First-principles data

| Crystal | Functional | Remark | Segregation energy from the same defect in bulk NiAl (negative if bound) [eV] |
|---|---|---|---|
| in-plane migration of the substitutional Zn plus Ni-site vacancy pair along the Σ3 (111)[1-10] symmetric tilt boundary of NiAl with the CsCl structure | PBEsol | not checked against measurements | -0.68 |